Calculated properties

At the r²SCAN+rVV10 level, Fm-3m K2Pt(111) on P63/mmc WSe2(0001) shows a work of separation of 0.292 J/m², a shortest distance across of 3.22 Å and an interface dipole of -1.46 eV.
According to r²SCAN+rVV10, Sn(100) on Mo₂C(111) has a work of separation of 2.52 J/m², a work of adhesion (at most twice the metal's surface energy) of 1.19 J/m², a contact angle of 0 degrees and a spacing of 1.53 Å.
At the r²SCAN+rVV10 level, orthorhombic ZrSi(001) grown on fcc Cu(100), fit 3 shows a work of separation of 3.04 J/m², a shortest distance across of 2.36 Å and a contact potential of -1.03 eV.
At the r²SCAN+rVV10 level, cubic Laves phase YNi₂(100) grown on α-W(110), fit 4 shows a work of separation of 4.13 J/m², a shortest distance across of 2.37 Å and a contact potential of -0.968 eV.
According to r²SCAN+rVV10, orthorhombic Na₂S₅(110) grown on cubic InSb(110) has a work of separation of 0.266 J/m², a shortest distance across of 2.58 Å and an interface dipole of -1.21 eV.
According to r²SCAN+rVV10, tetragonal TlAlF₄(001) grown on tetragonal RbAlF₄(001) has a work of separation of 0.766 J/m², a shortest distance across of 2.73 Å and an interface dipole of 1.49 eV.
At the r²SCAN+rVV10 level, hexagonal Ta₂AlC(0001) grown on body-centered tetragonal In(101), fit 2 shows a work of separation of 3.22 J/m², a shortest distance across of 2.93 Å and a contact potential of 1.05 eV.
According to r²SCAN+rVV10, fcc Cu(100) grown on hexagonal CdSe(101̄0), fit 4 (remark: this method failed a lab check: work of separation) has a work of separation of 1.22 J/m².